compound	case	theory	remark	result
the gas-phase dissociative ionization e⁻ + Rh(C2H4) → Rh + C2H4⁺ + 2 e⁻	-	PBE0-D3(BJ)//ωB97X-D3(BJ)	not checked against measurements; a ground state's spin is unsure; an atom's spin-orbit lowering may be too small	thermochemical onset at 0 K 12.00 eV
gaseous PtBr2(CO)	name: dibromo(carbonyl)platinum	ωB97M-V//ωB97X-D3(BJ)	-	ground-state multiplicity 1
amorphous ternary oxide containing indium and gallium in a mole ratio of 1 to 1	In atom (bonded to 5 O at 2.07 to 2.23 Å) (the lower in coupling of 2 such), defect-free, quenched sample 3	LAK on r²SCAN geometries	such values missed their lab check, which had only other elements; a learned potential made the glass	C_Q (e²qQ/h) of ¹¹⁵In -250 MHz
mono-H-terminated Si(100)-(2×1) (one H bonded to each dimer atom)	etch step (*Ge)2(*GeH)SiF + HF(g) + H2O(g) → (*Ge)(*GeH)SiF2 + *GeH + H2O(g) (HF breaking the Si-Ge back bond, with H2O as the proton's relay; Ge in place of three of the site's Si neighbours), 1.18 nm² cell	HSE06-D3(BJ)//r²SCAN+rVV10	not checked against measurements	coadsorption energy of the two molecules before reaction (negative = bound) -0.77 eV; ΔE_r from isolated reactants to desorbed products -0.53 eV; reaction energy from the separated reactants to the adsorbed products, before desorption -0.84 eV; desorption energy of the volatile product 0.30 eV